Computed values

Compound	System	Functional	Remark	Result
non-crystalline InGaZnO4 formed by cooling at 270 kelvin per picosecond	O atom (bonded to 1 In, 1 Ga and 1 Zn at 1.82 to 2.11 Å), quenched sample no. 8, free of defects	r2SCAN with semicore states	such values missed their lab check; a learned potential made the glass; the sign means little, as η is near 1	¹⁷O quadrupolar coupling constant C_Q 2.38 MHz
ZrO2:Ti (Pca2₁, Ti on 12.5% of cation sites)	zero external stress, single Zr28Ti4O64 SQS cell, concerted ferroelectric switching by O migration across the cation layers via Pbcm	r²SCAN	not checked against measurements	switching barrier Eb 116.3 meV per formula unit; energy of the switched state relative to the initial state, with the dopant sites unchanged 0.2 meV per formula unit; spontaneous polarization Ps (half the switched charge along c) 76.7 μC/cm²
the reaction CH3NCH2* + O* → CH3NCH* + OH* on W(110)	-	harmonic transition-state theory on rev-vdW-DF2	this method missed its lab check on barriers	common logarithm of the rate constant of the forward reaction in s⁻¹ per site, at 200 °C and unit coverages -2.7; common logarithm of the rate constant of the forward reaction in s⁻¹ per site, at 300 °C and unit coverages 0.0; common logarithm of the rate constant of the forward reaction in s⁻¹ per site, at 400 °C and unit coverages 2.0; log10 of the reverse rate constant in s⁻¹ at 300 °C, per site at unit coverages 4.8
amorphous Ga-Zn mixed oxide with a molar Ga-to-Zn ratio of 1:2	Zn atom (neighbours O at 1.96, 1.99, 1.99 and 2.00 Å; nearest metal Zn at 2.72 Å; 4.19 Å from the defect) at an O vacancy holding one H (charge 0; as H on metal; the missing O was bonded to 1 Ga and 3 Zn; nearest metals Zn at 1.7 Å, Zn at 1.9 Å, Zn at 2.3 Å, Ga at 2.7 Å and Zn at 3.3 Å)	r²SCAN	a learned potential made the glass; this form is never the stable one in HSE06	local s spin magnetization inside the PAW sphere 0.005 electrons; p-projected spin density integrated over the atomic PAW sphere 0.004 electrons; d-orbital spin population in the atom's PAW sphere 0.002 electrons